DFT results

fluorine-terminated silicon (111) with one Si-F bond per top-layer atom, etch step Cl2(g) → Cl (on a further Si) + Cl (on a further Si), with the surface's Si-Si and Si-Si parted, and Si-F formed (the first reaction of Cl2 near the Si-Si back bond of (*Si)SiF3; once the site has reacted with 2 F2), A_cell = 1.15 nm² by r2SCAN+rVV10 (remark: a ligand bridges two atoms, which the equation doesn't show; an adsorbed atom starts beneath the surface) -> shift in the cell's outward dipole moment in the adsorbed-product state, referenced to the surface before the step 0.18 e Å
Ge(100)-(2×1):H with one H per dimer atom, etch step F2(g) → 2 F (together on a further Ge), with the surface's Ge-Ge parted (the first reaction of F2 near the Ge-Ge dimer bond of (*Ge)2(*GeH)GeF), A_cell = 1.28 nm² by r2SCAN+rVV10 -> shift in the cell's outward dipole moment in the adsorbed-product state, referenced to the surface before the step -0.37 e Å
Si0.5Ge0.5(100)-(2×1), with one H on each dimer atom, etch step (*Ge)(*Si)GeF2 + HF(g) → (*Si)GeF3 + *GeH (HF breaking the Ge-Ge back bond; once the site has reacted with 1 HF), at the Ge that starts bonded to F at 1.75, F at 1.77, Si at 2.39 and Ge at 2.43 Å, whose 2.43 Å bond breaks, 1.22 nm² cell by r2SCAN+rVV10 (remark: one random arrangement of the alloy) -> change Δp in the outward component of the cell's electric dipole moment from the starting surface to the activated complex -0.12 e Å, Hirshfeld charge on the reacting F atom at the transition state -0.14 e, Hirshfeld charge on the reacting H atom at the transition state 0.03 e, shift in the cell's outward dipole moment in the adsorbed-product state, referenced to the surface before the step -0.12 e Å
(101) α-cristobalite SiO2 bearing 4.9 NH2 groups per nm², etch step (*O)3SiF + HF(g) + H2O(g) → (*O)2SiF2 + *OH + H2O(g) (HF breaking the Si-O back bond, with H2O as the proton's relay), A_cell = 1.63 nm² by r2SCAN+rVV10 (remark: the surface is metastable, as it has a lower form) -> change in outward dipole moment per cell after the reaction step and removal of any gaseous product, relative to the surface before the step -0.18 e Å